tetragonal Cu$_{2}$ZnGeTe$_{4}$ [No. 82], indium substitutional on copper (site 1 of 2), sublattice concentration 1/10
functional: MACE-MPA-0 (machine-learned potential)
ΔE$_{sub}$: -0.06 eV

hexagonal SrPt$_{2}$Ge [No. 194], (10$\bar{1}$0) slab, 11.3 Å thin film
functional: v2-sregTM
DOS near E$_{F}$ (about ±0.2 eV): 0.480 states/eV per atom